ordered Cs<sub>0.25</sub>Li<sub>0.75</sub>Cl (space group P-62c, no. 190) by r²SCAN → mass per unit volume 2.07 g cm⁻³, atomization energy per atom 3.41 eV atom⁻¹
cadmium sulfite (space group Pnma) by r²SCAN → mass per unit volume 4.91 g cm⁻³, signed distance to the hull of all other phases (positive above) 109 meV per atom, atomization energy per atom 3.86 eV atom⁻¹
Ca<sub>2</sub>YCuS<sub>4</sub> (space group C2/m, no. 12) by r²SCAN → V/N 21.7 Å³ per atom
α-Rh<sub>2</sub>O<sub>3</sub> by HSE → calculated band gap 2.54 eV; vs experimental value: band gap = 1.4 eV (I)